PBEsol ΔSCF on r²SCAN geometries predicts that the ($\mathrm{Ti_{Hf}}$–$\mathrm{Ca_{Hf}}$) defect complex in monoclinic HfO$_2$ (charge -2, atom: Ca with 7 O at 2.20 to 2.42 Å, part of the defect) (remark: such values missed their lab check, which had only other elements) has a Ca 2p BE shift referenced to the calcium-on-hafnium defect with charge -2 of 0.23 eV.